ordered In$_{0.8}$Ga$_{0.2}$N [#87] by GFN1-xTB (tight binding) → K$_0$ 118 GPa
Nb10Sn7 [P-31m] by HSE06 → K$_0$ 128 GPa